Within r2SCAN, the F_O defect (site 2 of 3) in monoclinic TaRbP2O8 (C2/m, no. 12) (1-in-24 replacement) is found to have a calculated widest gap in the density of states around EF of 3.748 eV and a calculated occupied-unoccupied gap of 0.047 eV.

cubic RuPd7 intermetallic (Fm-3m, no. 225) was studied in PBEsol, where its cell length a equals 7.719 angstrom.

The V_Pt^{0} defect (site 4 of 4) in tetragonal Mg2Pt9Ga intermetallic (P4/mmm, no. 123) (24-atom simulation cell) was studied in r²SCAN-L, where its DOS within ~0.4 eV of EF equals 0.701 states/eV per atom.

Within PET-MAD-S 1.6 (machine-learned potential), a (010) slab of orthorhombic CuTiGe (copper titanium germanide) (Pnma, no. 62) (3.8 Å thin film) is found to have an E_surf of 1.74 J m⁻².

Within r²SCAN+rVV10, the V_Sn^{0} defect in tetragonal Na2MnSnSe4 (sodium manganese tin selenide) (I-4, no. 82) (32-atom supercell, elemental reference states) (remark: doubtful: it includes the strain energy of another functional's geometry) is found to have a defect formation enthalpy ΔHf of 4.49 eV.

Within r2SCAN, the P_C defect (next to 3 V and 3 Zr) in trigonal Zr3VIn2C2 (zirconium vanadium indium carbide) (P3m1, no. 156) (1-in-8 replacement) is found to have a cell length a of 3.329 angstrom, a unit-cell parameter c of 14.63 angstrom, an average distance from the dopant site to its 6 nearest neighbors of 2.444 angstrom and a relative change in mean atomic volume of 2.531 %.

rhombohedral BaCuZn2 intermetallic (R-3m, no. 166) was studied in BEEF-vdW, where its DOS within ~0.4 eV of EF equals 0.659 states/eV per atom.

orthorhombic Ag2ClF2 (001) (Fddd, no. 70) (4.7 Å thin film) was studied in SevenNet-l3i5 (machine-learned potential), where its E_surf equals 0.13 J m⁻².

The Zn_Si^{0} defect in hexagonal Ni3ZnSi2 (nickel zinc silicide) (P6/mmm, no. 191) (36-atom supercell, elemental reference states) was studied in HSE06 (remark: doubtful: it includes the strain energy of another functional's geometry), where its defect formation enthalpy ΔHf equals 1.13 eV.

Hf2Zr4Nb2CN7 (C2/m) (close pair) was studied in PBEsol (remark: doubtful), where its pair binding energy (negative = bound) equals 0.062 eV.

rhombohedral Bi2S2Te (R-3m, no. 166) was studied in HSE06+D3, where its calculated smallest direct gap equals 1.904 eV.

A neutral Te vacancy (5-fold site) in Hf2InTe4 (P2/m) (28-atom cell) was studied in r²SCAN+SOC, where its DOS within ~0.4 eV of EF equals 0.411 states/eV per atom.

Within PET-OMAD-S (machine-learned potential), orthorhombic InGa3AsBi3 (Pmm2, no. 25) is found to have an atomic volume of 30.7 Å3/atom.

Within PBEsol, Y3Sc7 (C2/m) is found to have a frequency of the lowest Γ-point optical mode (negative values denote imaginary frequencies) of 74.71 cm-1.

Within HSE06, Li substituting for Ag in Ca4MgAg (P4/mmm) (1 in 4) is found to have a DOS within ~0.4 eV of EF of 0.750 states/eV per atom.

Within r2SCAN, a (0001) slab of trigonal Ba2NiF6 (barium nickel fluoride) (P-3m1, no. 164) (9.0 Å thin film) is found to have an electron affinity of 1.00 eV.